Calculated properties

DFT (PBEsol) predicts that KCdSb(100) surface in P4/nmm (9.6 Å film) has a CBM depth below vacuum of 2.79 eV.
HSE06@PBE gives the (110) surface of cubic BAs in F-43m (21.9 Å film) a CBM depth below vacuum of 4.37 eV.
r2SCAN meta-GGA predicts that the (11-20) surface of GaAlSbAs in R3m (8.3 Å film) has a CBM depth below vacuum of 4.02 eV.
rev-vdW-DF2 gives a two-dimensional (2D) nanosheet of 3R-tungsten disulfide in R3m (1 layer) a CBM depth below vacuum of 3.98 eV.
HSE06@PBE gives the (001) surface of KO4Cl in Pnma (10.9 Å film) a CBM depth below vacuum of 1.17 eV.
PBE+D3(BJ) predicts that a two-dimensional (2D) nanosheet of ordered W0.5Mo0.5Te2 in Cm (2 layers) (remark: doubtful) has a CBM depth below vacuum of 3.73 eV.
RPBE gives Ca2PbF6(10-10) surface in P-3m1 (13.9 Å film) a CBM depth below vacuum of 1.44 eV.
PBE0@PBE gives Ge5Si(010) surface in Imm2 (6.1 Å film, hydrogen-capped) a CBM depth below vacuum of 2.64 eV.